- ZrO$_2$:Si (Pca2₁, Si on 6.25% of cation sites), (111) epitaxial film, +1% biaxial strain, alloy modeled by one Zr$_{30}$Si$_2$O$_{64}$ SQS: LDA (remark: not checked against measurements; the polar phase is strongly distorted) unit-cell dimension a 5.236 Å, unit-cell parameter b 5.027 Å, lattice constant c 5.017 Å